First-principles data

* diffusion of the pair of substitutional Cl and a vacancy on N sites along the Σ3 (111)[1-10] symmetric tilt grain boundary in rock-salt TiN: RPBE (remark: not checked against measurements) segregation energy from the same defect in bulk TiN (negative if bound) -0.42 eV